DFT results

## tetragonal Ag2 Bi1 Mg2 [P4/mbm, no. 127]
r²SCAN results
absorptive part of the interband relative permittivity at 3 eV: 7.9
absorptive part of the interband relative permittivity at 5 eV: 2.8

## tetragonal In2 Y3 Zn1 [P4/mmm, no. 123]
r²SCAN results
absorptive part of the interband relative permittivity at 3 eV: 13
absorptive part of the interband relative permittivity at 5 eV: 5.0

## ScCr2B6 [P6/mmm]
r²SCAN results
absorptive part of the interband relative permittivity at 0.5 eV: 39
absorptive part of the interband relative permittivity at 0.75 eV: 36
absorptive part of the interband relative permittivity at 1 eV: 29
absorptive part of the interband relative permittivity at 1.25 eV: 30
absorptive part of the interband relative permittivity at 1.5 eV: 27
absorptive part of the interband relative permittivity at 2 eV: 19

## monoclinic Ga2 Pd3 Pt2 [C2/m, no. 12]
r²SCAN results
absorptive part of the interband relative permittivity at 0.5 eV: 54
absorptive part of the interband relative permittivity at 0.75 eV: 39
absorptive part of the interband relative permittivity at 1 eV: 31
absorptive part of the interband relative permittivity at 1.25 eV: 26
absorptive part of the interband relative permittivity at 1.5 eV: 23
absorptive part of the interband relative permittivity at 2 eV: 19

## rhombohedral Ir3 La2 Si1 [R-3m, no. 166]
r²SCAN results
absorptive part of the interband relative permittivity at 3 eV: 16
absorptive part of the interband relative permittivity at 5 eV: 10

## Ti3Ni4P4 [Immm]
r²SCAN results
absorptive part of the interband relative permittivity at 3 eV: 13
absorptive part of the interband relative permittivity at 5 eV: 8.7

## Hf3Cu [Pm-3n]
r²SCAN results
absorptive part of the interband relative permittivity at 0.5 eV: 61
absorptive part of the interband relative permittivity at 0.75 eV: 42
absorptive part of the interband relative permittivity at 1 eV: 39
absorptive part of the interband relative permittivity at 1.25 eV: 33
absorptive part of the interband relative permittivity at 1.5 eV: 39
absorptive part of the interband relative permittivity at 2 eV: 28

## orthorhombic Ga1 Ir2 Sc2 [Immm, no. 71]
r²SCAN results
absorptive part of the interband relative permittivity at 0.5 eV: 68
absorptive part of the interband relative permittivity at 0.75 eV: 38
absorptive part of the interband relative permittivity at 1 eV: 20
absorptive part of the interband relative permittivity at 1.25 eV: 18
absorptive part of the interband relative permittivity at 1.5 eV: 15
absorptive part of the interband relative permittivity at 2 eV: 12

## tetragonal Ag4 Ba5 Zn1 [P4/mmm, no. 123]
r²SCAN results
absorptive part of the interband relative permittivity at 0.5 eV: 27
absorptive part of the interband relative permittivity at 0.75 eV: 8.3
absorptive part of the interband relative permittivity at 1 eV: 5.8
absorptive part of the interband relative permittivity at 1.25 eV: 8.8
absorptive part of the interband relative permittivity at 1.5 eV: 8.0
absorptive part of the interband relative permittivity at 2 eV: 4.9

## monoclinic Pt4 Ti3 Zn2 [C2/m, no. 12]
r²SCAN results
absorptive part of the interband relative permittivity at 3 eV: 15
absorptive part of the interband relative permittivity at 5 eV: 12

## monoclinic Ir1 Sn2 Sr1 [P2_1/m, no. 11]
r²SCAN results
absorptive part of the interband relative permittivity at 3 eV: 8.7
absorptive part of the interband relative permittivity at 5 eV: 6.8

## tetragonal Se7 Y4 [P-42m, no. 111]
r²SCAN results
absorptive part of the interband relative permittivity at 0.5 eV: 1.8
absorptive part of the interband relative permittivity at 0.75 eV: 0.71
absorptive part of the interband relative permittivity at 1 eV: 0.38
absorptive part of the interband relative permittivity at 1.25 eV: 0.31
absorptive part of the interband relative permittivity at 1.5 eV: 0.43
absorptive part of the interband relative permittivity at 2 eV: 0.84

## tetragonal Ga4 Ir1 La2 Ni3 [P-4m2, no. 115]
r²SCAN results
absorptive part of the interband relative permittivity at 3 eV: 10
absorptive part of the interband relative permittivity at 5 eV: 7.0

## hexagonal C1 In1 Ta1 Ti1 [P-6m2, no. 187]
r²SCAN results
absorptive part of the interband relative permittivity at 3 eV: 16
absorptive part of the interband relative permittivity at 5 eV: 14

## hexagonal Mn1 P2 W1 [P6_3/mmc, no. 194]
r²SCAN results
absorptive part of the interband relative permittivity at 3 eV: 14
absorptive part of the interband relative permittivity at 5 eV: 12

## hexagonal Ag1 Al3 Ta2 [P6_3/mmc, no. 194]
r²SCAN results
absorptive part of the interband relative permittivity at 3 eV: 16
absorptive part of the interband relative permittivity at 5 eV: 11

## hexagonal In1 N2 Ti3 [P6_3/mmc, no. 194]
r²SCAN results
absorptive part of the interband relative permittivity at 0.5 eV: 56
absorptive part of the interband relative permittivity at 0.75 eV: 47
absorptive part of the interband relative permittivity at 1 eV: 47
absorptive part of the interband relative permittivity at 1.25 eV: 41
absorptive part of the interband relative permittivity at 1.5 eV: 29
absorptive part of the interband relative permittivity at 2 eV: 23

## hexagonal Ni6 P1 Sb2 [P-62m, no. 189]
r²SCAN results
absorptive part of the interband relative permittivity at 0.5 eV: 54
absorptive part of the interband relative permittivity at 0.75 eV: 27
absorptive part of the interband relative permittivity at 1 eV: 32
absorptive part of the interband relative permittivity at 1.25 eV: 28
absorptive part of the interband relative permittivity at 1.5 eV: 29
absorptive part of the interband relative permittivity at 2 eV: 22

## monoclinic Au1 Ga3 Zr2 [Cm, no. 8]
r²SCAN results
absorptive part of the interband relative permittivity at 3 eV: 16
absorptive part of the interband relative permittivity at 5 eV: 13

## cubic Bi7 C12 La21 Mn8 [Fm-3m, no. 225]
r²SCAN results
absorptive part of the interband relative permittivity at 3 eV: 12
absorptive part of the interband relative permittivity at 5 eV: 9.3

## AuSc6Se3S2 [C2/m]
r²SCAN results
absorptive part of the interband relative permittivity at 0.5 eV: 43
absorptive part of the interband relative permittivity at 0.75 eV: 41
absorptive part of the interband relative permittivity at 1 eV: 35
absorptive part of the interband relative permittivity at 1.25 eV: 29
absorptive part of the interband relative permittivity at 1.5 eV: 19
absorptive part of the interband relative permittivity at 2 eV: 9.0

## hexagonal Cu2 Sb1 Te1 [P-6m2, no. 187]
r²SCAN results
absorptive part of the interband relative permittivity at 0.5 eV: 60
absorptive part of the interband relative permittivity at 0.75 eV: 49
absorptive part of the interband relative permittivity at 1 eV: 47
absorptive part of the interband relative permittivity at 1.25 eV: 22
absorptive part of the interband relative permittivity at 1.5 eV: 17
absorptive part of the interband relative permittivity at 2 eV: 13

## NiAl2 [I4/mcm]
r²SCAN results
absorptive part of the interband relative permittivity at 3 eV: 14
absorptive part of the interband relative permittivity at 5 eV: 8.0

## SnTa3Te6 [P63/mcm]
r²SCAN+rVV10 results
absorptive part of the interband relative permittivity at 0.5 eV: 4.3
absorptive part of the interband relative permittivity at 0.75 eV: 1.6
absorptive part of the interband relative permittivity at 1 eV: 1.1
absorptive part of the interband relative permittivity at 1.25 eV: 3.2
absorptive part of the interband relative permittivity at 1.5 eV: 12
absorptive part of the interband relative permittivity at 2 eV: 10

## monoclinic Bi4 Ca1 La2 Y1 [P2/m, no. 10]
r²SCAN+rVV10 results
absorptive part of the interband relative permittivity at 3 eV: 10
absorptive part of the interband relative permittivity at 5 eV: 10

## Sc4Bi2SbAs [P2/m]
r²SCAN+rVV10 results
absorptive part of the interband relative permittivity at 0.5 eV: 9.0
absorptive part of the interband relative permittivity at 0.75 eV: 9.5
absorptive part of the interband relative permittivity at 1 eV: 14
absorptive part of the interband relative permittivity at 1.25 eV: 17
absorptive part of the interband relative permittivity at 1.5 eV: 16
absorptive part of the interband relative permittivity at 2 eV: 13

## Ba2In4GaSn3 [P-4m2]
r²SCAN results
absorptive part of the interband relative permittivity at 0.5 eV: 44
absorptive part of the interband relative permittivity at 0.75 eV: 33
absorptive part of the interband relative permittivity at 1 eV: 21
absorptive part of the interband relative permittivity at 1.25 eV: 20
absorptive part of the interband relative permittivity at 1.5 eV: 21
absorptive part of the interband relative permittivity at 2 eV: 28

## orthorhombic Ag2 Ga9 La3 [Immm, no. 71]
r²SCAN results
absorptive part of the interband relative permittivity at 3 eV: 17
absorptive part of the interband relative permittivity at 5 eV: 6.6

## orthorhombic B4 Ca2 Ir4 Rh1 [Fmmm, no. 69]
r²SCAN results
absorptive part of the interband relative permittivity at 3 eV: 12
absorptive part of the interband relative permittivity at 5 eV: 7.8

## La2IrSi [Amm2]
r²SCAN results
absorptive part of the interband relative permittivity at 3 eV: 12
absorptive part of the interband relative permittivity at 5 eV: 9.3

## monoclinic Au1 Hg1 Te2 Tl1 [P2/c, no. 13]
r²SCAN+rVV10 results
absorptive part of the interband relative permittivity at 0.5 eV: 0.64
absorptive part of the interband relative permittivity at 0.75 eV: 2.2
absorptive part of the interband relative permittivity at 1 eV: 8.5
absorptive part of the interband relative permittivity at 1.25 eV: 12
absorptive part of the interband relative permittivity at 1.5 eV: 18
absorptive part of the interband relative permittivity at 2 eV: 13

## CuAg3Zn12 [P4/mmm]
r²SCAN results
absorptive part of the interband relative permittivity at 3 eV: 6.9
absorptive part of the interband relative permittivity at 5 eV: 3.0